Q: What does r2SCAN meta-GGA give for Y2Cu3Zn2 (No. 12)?
A: The nearest neighbours (Cu–Zn) is 2.49 Å, the nearest neighbours (Cu–Cu) is 2.54 Å and the nearest neighbours (Y–Zn) is 2.90 Å.

Q: What does r2SCAN meta-GGA give for Rb2FePu3O12 (No. 12)?
A: The nearest neighbours (Pu–O) is 1.88 Å, the nearest neighbours (Fe–O) is 1.91 Å and the nearest neighbours (Rb–O) is 3.23 Å.

Q: What does r²SCAN+rVV10 give for K2Pb3I8 (No. 12)?
A: The nearest neighbours (Pb–I) is 3.15 Å and the nearest neighbours (K–I) is 3.48 Å.

Task: estimate the r2SCAN meta-GGA result for Mn2Ru (No. 63).
Answer: nearest neighbours (Mn–Ru) 2.55 Å and nearest neighbours (Mn–Mn) 2.60 Å

Q: What does r²SCAN+rVV10 give for La3SeS2 (No. 71)?
A: The nearest neighbours (La–S) is 2.93 Å and the nearest neighbours (La–Se) is 2.97 Å.

Task: estimate the r2SCAN meta-GGA result for Ca3AgZn2 (No. 123).
Answer: nearest neighbours (Ca–Zn) 3.16 Å and nearest neighbours (Ca–Ag) 3.20 Å

Task: estimate the r2SCAN meta-GGA result for Ti3NbIr2 (No. 65).
Answer: nearest neighbours (Ti–Ir) 2.68 Å and nearest neighbours (Ti–Nb) 2.71 Å

Task: estimate the r2SCAN meta-GGA result for Pt2Cu3Zn3 (Pmmm).
Answer: nearest neighbours (Cu–Cu) 2.61 Å, nearest neighbours (Cu–Zn) 2.62 Å and nearest neighbours (Pt–Zn) 2.63 Å

Task: estimate the r2SCAN meta-GGA result for Sc2Mo4Co3C3 (C2/c).
Answer: nearest neighbours (Mo–C) 2.05 Å, nearest neighbours (Sc–C) 2.35 Å and nearest neighbours (Mo–Co) 2.61 Å

Task: estimate the r²SCAN+rVV10 result for K2MgBeP2 (No. 72).
Answer: nearest neighbours (Be–P) 2.35 Å, nearest neighbours (Mg–P) 2.57 Å and nearest neighbours (K–P) 3.10 Å

Q: What does r2SCAN meta-GGA give for lanthanum nickel carbide (No. 9)?
A: The nearest neighbours (C–C) is 1.36 Å, the nearest neighbours (Ni–C) is 1.98 Å and the nearest neighbours (La–C) is 2.77 Å.

Task: estimate the r2SCAN meta-GGA result for Co2Ni9Ir (No. 123).
Answer: nearest neighbours (Co–Ni) 2.45 Å, nearest neighbours (Ni–Ni) 2.45 Å and nearest neighbours (Ni–Ir) 2.52 Å